{"compound": "N2 O11 Sr2 Ti6", "space_group": "Cm, #8", "method": "r2SCAN shifted to the HSE06 gap", "direct optical absorption onset E_onset at 1 μm⁻¹ [eV]": 3.11, "theoretical absorption onset energy minus bandgap [eV]": 0.01, "direct optical absorption onset E_onset at 10 μm⁻¹ [eV]": 3.63, "direct absorption coefficient at 589 nm [per μm]": 0.00, "theoretical maximum power conversion efficiency of a 0.5 μm thick solar cell from direct absorption [%]": 3.3}
{"compound": "At1 Li1 O3", "space_group": "P63, #173", "method": "r2SCAN shifted to the HSE06 gap", "direct optical absorption onset E_onset at 1 μm⁻¹ [eV]": 4.36, "theoretical absorption onset energy minus bandgap [eV]": 0.46, "direct optical absorption onset E_onset at 10 μm⁻¹ [eV]": 4.52, "direct absorption coefficient at 589 nm [per μm]": 0.00, "theoretical maximum power conversion efficiency of a 0.5 μm thick solar cell from direct absorption [%]": 0.0}
{"compound": "Ca3In2Cl8", "space_group": "C2/m", "method": "r2SCAN+rVV10 shifted to the HSE06 gap", "direct optical absorption onset E_onset at 1 μm⁻¹ [eV]": 4.75, "theoretical absorption onset energy minus bandgap [eV]": 0.03, "direct optical absorption onset E_onset at 10 μm⁻¹ [eV]": 4.83, "direct absorption coefficient at 589 nm [per μm]": 0.00, "theoretical maximum power conversion efficiency of a 0.5 μm thick solar cell from direct absorption [%]": 0.0}
{"compound": "CsCuO2", "space_group": "Cmcm", "method": "r2SCAN shifted to the HSE06 gap", "direct optical absorption onset E_onset at 1 μm⁻¹ [eV]": 3.43, "theoretical absorption onset energy minus bandgap [eV]": 0.41, "direct optical absorption onset E_onset at 10 μm⁻¹ [eV]": 4.29, "direct absorption coefficient at 589 nm [per μm]": 0.00, "theoretical maximum power conversion efficiency of a 0.5 μm thick solar cell from direct absorption [%]": 1.2}